Computed values

compound  symmetry  system  method  remark  result
Hf2Ge  I4/mcm  La substituting for Hf, 1 in 16  r2SCAN  -  substitution energy 1.83 eV
Co2Al5  P63/mmc  V substituting for Al (next to 6 Al and 6 Co), 1 in 20  LDA  doubtful: it includes the strain energy of another functional's geometry  substitution energy 0.70 eV
In3P2O8  I-43d, #220  Si on the P site, 1 out of 8  PBEsol  -  net spin moment of the cell 0.999 μB; largest spin moment on one atom 0.037 μB
Pb2SSe  P4/mmm, #123  neutral S vacancy, 32-atom supercell, referenced to the pure elements  PET-OMat-S (machine-learned potential)  -  formation energy 2.12 eV
Mn-Co-Ga compound MnCo3Ga2  P-3m1, #164  neutral Co on the Ga site (site 1 of 3), 36-atom supercell, referenced to the pure elements  PBEsol  -  formation energy 1.63 eV
merenskyite (PdTe2)  -  Se on the Te site, 1 out of 36  HSE06  -  density of states within about 0.4 eV of the Fermi level 0.391 states/eV per atom
Au-In-Al compound Au2InAl3  P-4m2, #115  -  PBEsol  -  density of states within about 0.4 eV of the Fermi level 0.284 states/eV per atom
Al2Ga2TeSeS2  Cm  -  HSE06+D3(BJ)  -  median energy of the optical transitions 5.861 eV